First-principles data

## BaMn6Fe2Ga2As2 in I4/mmm
r²SCAN results
heat of formation: -0.4 eV per atom

## FeRuAl4(001) surface in F222
r²SCAN results
E_surf: 1.7 J/m²

## ZnAl2Se4 in I-4, (100) surface
r²SCAN+rVV10 results
ionization potential: 6.1 eV

## CaNi8Zn4 in I4/mmm
r²SCAN results
modulus of rigidity: 58 GPa
E-modulus: 153 GPa

## AgBiS2(103) surface in P4/mmm
r²SCAN+rVV10 results
ionization potential: 4.7 eV

## ordered PdGe0.5Si0.5 in P21/m
r²SCAN results
atomic volume: 15 Å³ per atom

## OsSbP in P21/c
r²SCAN results
net magnetization: 0.0 μB per atom

## KHg4Ga5S12 in P1, (010) surface, another cut
r²SCAN results
E_surf: 0.4 J/m²

## Mg6CdBi(0001) surface in P-6m2
RPBE results
RPBE E_ads(H2O, molecular): -0.25 eV

## KZr2N3 in P-3m1
r²SCAN results
modulus of rigidity: 83 GPa
E-modulus: 207 GPa

## Sc2Zr2GeS8 in C2/m
r²SCAN results
D_calc: 3.35 g/cm^3
formation energy with respect to competing phases: 54 meV/atom
cohesion energy: 5.28 eV per atom

## RhPdGa(013) surface in Pnma
RPBE results
ΔE_C (RPBE): 2.36 eV

## Mn3Sb in P63/mmc
r²SCAN results
atomic volume: 17 Å³ per atom

## Hg4Ti2Te3S in P-3m1
r²SCAN results
heat of formation: -0.6 eV per atom

## LaTi3NbN5(106) surface in Pmmn
r²SCAN results
E_surf: 1.2 J/m²

## VCuSi in P4/nmm
LDA results
atomic volume: 12 Å³ per atom